First-principles data

## LaMgPtGe2 [I-4m2]
HSE results
theoretical E_gap: 0.00 eV

## ordered In0.75Ga0.25Sb [P-4m2]
HSEsol results
theoretical E_gap: 0.38 eV

## In2Au3As5 [R3m], on the lattice of In2Au3Sb5
HSE results
theoretical E_gap: 0.00 eV

## YLuH4 [P4/mmm], 1 + 1 superlattice
HISS+SOC results
theoretical E_gap: 0.00 eV